Calculated properties

ZnO (wurtzite), Cd content 8.33% of cation sites, (0001) growth plane, +1% biaxial strain, disorder represented by a single quasi-random Zn44Cd4O48 supercell
functional: DFT (PBEsol)
remark: not checked against measurements; the gap is narrow, which makes responses unsure
ε_⊥(0) relative to c at fixed strain: 10.77
ε_∥(0) for E ∥ c at fixed strain: 11.63

wurtzite GaN with 8.33% Ca and 8.33% Ti on the cation sublattice, (0001) growth plane, 0% biaxial strain, disorder represented by a single quasi-random Ga40Ca4Ti4N48 supercell
functional: DFT (LDA)
remark: not checked against measurements
ε_⊥(0) relative to c at fixed strain: 10.99
ε_∥(0) for E ∥ c at fixed strain: 13.39